{"formula": "amorphous SiO2 surface at a coverage of 4.1 OH per nm²", "case": "surface O atom (bonded to Si, and to Hf of the adsorbate; accepting an H bond from O; 0.6 Å below the adsorbate-free surface's top heavy atom) beside the adsorbed product of the step O-H* + O-Hf(NEtMe)3* → (O)2Hf(NEtMe)2* + HNEtMe (earlier: Hf(NEtMe)4 binds at O-H and loses NEtMe as HNEtMe), adsorption density 0.69 nm⁻²", "xc": "PBEsol ΔSCF on r2SCAN+rVV10 geometries", "remark": "its lab check passed, but had no case like this; one small patch, and a learned potential made the glass; the surface is metastable, as it has a lower form; the product may have lower forms", "core-level O 1s binding energy (from the vacuum level of the adsorbate-free surface, calibrated to one measured line) [eV]": 537.16, "core-level O 1s binding-energy shift (relative to the substrate's own line) [eV]": -1.00}